Computed values

We ran r²SCAN+SOC on Ga substituting for Si (9-fold site) in BaRh6Si4 (P-6m2) (1 in 12) (remark: doubtful: it includes the strain energy of another functional's geometry) and found that its substitution energy E_sub is 1.3 eV.